We ran PBE+D3(BJ) on Mo4S5Se3 [P3m1] and found that its ρ is 5.952 g/cm^3, its mean NN distance is 2.433 Å, its lattice parameter along the a axis is 3.195 Å, its lattice constant c is 24.64 Å and its average distance from the Mo site to its 6 nearest neighbors is 2.448 Å.